DFT results

With PBEsol, we obtain for Zn3O4 (space group Fd-3m, #227) (at the lattice parameters of Mn3O4) a mean nearest-neighbour (NN) spacing of 1.959 Å and a mean first-shell distance ⟨R⟩ for the Zn site of 2.003 Å.